r2SCAN predicts that FeNa2Br4 (Cmmm) has a lattice constant a of 8.547 Å, a lattice constant b of 11.55 Å and a lattice constant c of 3.997 Å. rev-vdW-DF2 predicts that Ga2Te5 (C2/m) has a bulk modulus of 22 GPa. PBEsol gives the (100) facet of Ir2LaGeP (P4/nmm) (film 6.2 angstroms in thickness) a surface energy of 1.38 J/m2. MACE-MPA-0 (machine-learned potential) gives PbSbO2I (P21/m) a bulk modulus of 30 GPa. r2SCAN gives the (010) facet of Zn4HgS3Te2 (Cm) (film 8.1 angstroms in thickness) an electron affinity of 3.70 eV. PBEsol gives ZnRbP (P-6m2) a bulk modulus of 40 GPa. HSE06 gives AlYCO (P63mc) a lattice constant a of 3.434 Å, a lattice constant c of 10.41 Å, a density of 4.495 g/cm³, a mean distance to the nearest neighbour of 1.996 Å and a shortest distance between two atoms of 1.797 Å. LDA predicts that the (11-20) facet of ScKSe2 (R-3m) (film 3.9 angstroms in thickness) has an ionization energy of 5.37 eV. r²SCAN+D3(BJ) predicts that the (001) facet of Pd6Pt2Nb (C2/m) (film 17.7 angstroms in thickness) has a surface energy of 2.14 J/m2. r2SCAN predicts that Mn3Ge (R-3m) has a net magnetic moment of 2.34 μB/atom. Measurements on Mn3Ge (D0_22, I4/mmm) find a saturation moment per atom of 0.23 μB (298 K, composition Mn3.4Ge). PBEsol gives the (100) surface of SrCuCrAs2 (I-4m2) (4.0 Å film) a net magnetic moment of 0.60 μB/atom. r2SCAN gives a neutral Pd vacancy in MnPt4PdAs (P4/mmm) (28-atom cell, from the pure elements) a formation energy of 1.52 eV. r2SCAN predicts that a H substitutional on N in epsilon-tantalum nitride (P-62m) (1/18 substitution) has a substitution energy of 3.96 eV. PBEsol predicts that Cu2SiS2Se (Imm2) has a lowest optical phonon at the zone centre (negative if imaginary) of 66.64 cm⁻¹. vdW-DF3-opt2 gives a Hf substitutional on Ti (site 1 of 2) in MoVTi2C4 (R3m) (1/8 substitution) (remark: doubtful: it includes the strain energy of another functional's geometry) a substitution energy of 0.18 eV. r2SCAN predicts that a neutral In interstitial in In3Ti5 (Cmmm) (periodic cell with 32 atoms) has a density of states within about 0.4 eV of the Fermi level of 1.058 states/eV per atom. r2SCAN predicts that Mn substituting for Fe in WFe2Ni (P4/mmm) (1 in 16) has a density of states within about 0.4 eV of the Fermi level of 0.614 states/eV per atom, a spin polarisation near the Fermi level of -15.32 %, a net spin moment of the cell of 16.86 μB and a largest spin moment on one atom of 2.088 μB. optB88-vdW gives Pd substituting for V in Y2V2O7 (Fd-3m) (1 in 8) (remark: doubtful: it includes the strain energy of another functional's geometry) a substitution energy of 5.59 eV. PBEsol predicts that TiLu2MgO6 (P21/c) has a calculated widest gap near the Fermi level of 3.343 eV and a calculated gap between filled and empty levels of 3.343 eV. mBEEF gives GaPt6Ti (P4/mmm) a density of states within about 0.4 eV of the Fermi level of 0.459 states/eV per atom. r2SCAN predicts that a Br substitutional on Se in SnHgCu2SeTe3 (Cm) (1/4 substitution) has a substitution energy of 0.26 eV. PBEsol predicts that a Cl substitutional on S (next to 1 Hg and 3 Zn) in Zn3HgCd2S6 (P3m1) (1/18 substitution) (remark: doubtful) has a substitution energy of 0.89 eV. r2SCAN gives a neutral vacancy on the Ru sublattice in Al4Co2CuRu (I4/mmm) (pure-element reservoirs, 32-atom supercell) a formation energy of 1.56 eV. HSE06 gives the (100) surface of ZrGaSe (P4/nmm) (5.5 Å film) (remark: doubtful: it includes the strain energy of another functional's geometry) a surface energy of 1.44 J/m2. HSE06 gives the (100) facet of Ga2NiRuLa (P4/nmm) (film 6.5 angstroms in thickness) (remark: doubtful: it includes the strain energy of another functional's geometry) a surface energy of 1.40 J/m2. HSEsol gives a (10-10) film of SrLaIn (about 10 Å thick) a calculated band gap of 0.00 eV. LDA gives the (11-20) facet of CdCaPH (P63mc) (film 10.5 angstroms in thickness) a calculated smallest direct gap of 1.155 eV. HSE06 predicts that Al6GaP3As4 (Imm2) has a calculated widest gap near the Fermi level of 2.133 eV and a calculated gap between filled and empty levels of 2.133 eV. HSE12s gives the (100) facet of Al3Ga7 (C2/m) (film 7.4 angstroms in thickness) a density of states within about 0.2 eV of the Fermi level of 0.347 states/eV per atom. HSE12 predicts that the (110) facet of Al4Y5La (P4/mmm) (film 10.0 angstroms in thickness) has a work function of 3.26 eV. BEEF-vdW gives a Cd substitutional on Zn in Zn3Cu4 (R-3) (1/12 substitution) a density of states within about 0.4 eV of the Fermi level of 0.270 states/eV per atom. optB88-vdW predicts that a Hf substitutional on Y (next to 2 C and 1 N) in Y8C3N (R-3m) (12.5% Hf doping) has a density of states within about 0.4 eV of the Fermi level of 0.813 states/eV per atom.